When cubic BaCaMoO6Sr (F-43m) is calculated with DFT (r2SCAN), the average volume per atom is 14 Å³ per atom.